Ba₂(CN₂)Cl₂ (No. 12) / r2SCAN+rVV10 / vibrational free energy at 50 K 62 meV atom⁻¹ / vibrational free energy at 100 K 58 meV atom⁻¹ / vibrational free energy at 200 K 40 meV atom⁻¹ / vibrational free energy at 298 K 12 meV atom⁻¹ / vibrational free energy at 600 K -110 meV atom⁻¹ / vibrational free energy at 1000 K -327 meV atom⁻¹
TeSe₂O₆ (No. 146) / r2SCAN+rVV10 / average volume per atom 15 Å³/atom
As₂OS₂ (No. 1) / r2SCAN+rVV10 / ω_max 770 cm^-1 / zone-center wavenumber νLO of the highest longitudinal mode 770 cm^-1 / average phonon wavenumber 249 cm^-1 / Debye temperature from the mean lattice vibrational frequency 478 K / width of the widest forbidden frequency range between phonon bands 78 cm^-1 / ZPVE 46.3 meV atom⁻¹
α-divanadium carbide, at a temperature of 300 K / r2SCAN meta-GGA / ω at 50% κph accumulation (100 nm grains) 171 cm^-1 / ω at 90% κph accumulation (100 nm grains) 274 cm^-1